Computed values

We ran vdW-DF2 on the WF<sub>6</sub> adsorption complex on clean Co(0001) (undissociated, 1.19 molecules/nm²) (remark: partly dissociated, with a bond stretched by over 18%) and found that its shortest W(adsorbate)-Co(surface) bond length is 2.36 Å.